Simulation summary

1. Zn<sub>5</sub>Te<sub>2</sub>SSe<sub>2</sub> (#1), P1 ordered phase, 39% dissimilar pairs: PET-OMAD-S (machine-learned potential) total energy minus that of the P1 configuration in which 67% of pairs are unlike 0.561 meV per atom
2. Ag<sub>2</sub>InGaSeTe<sub>3</sub> (#1), P1 ordered phase, 50% dissimilar pairs: r²SCAN total energy minus that of the P1 configuration in which 67% of pairs are unlike 39.38 meV per atom
3. In5As2P2Sb (P1), P1 order with 44% unlike pairs: MACE-MPA-0 (machine-learned potential) total energy minus that of the P1 configuration in which 67% of pairs are unlike 2.988 meV per atom
4. AgCuGa2Te3Se (Pc): r2SCAN+SOC (remark: doubtful: it includes the strain energy of another functional's geometry) total energy minus that of the P1 configuration in which 67% of pairs are unlike 29.60 meV per atom
5. HfZr2S5Te (P1), P1 order with 44% unlike pairs: PET-OMat-S+D3(BJ) (machine-learned potential) total energy minus that of the P1 configuration in which 67% of pairs are unlike -0.162 meV per atom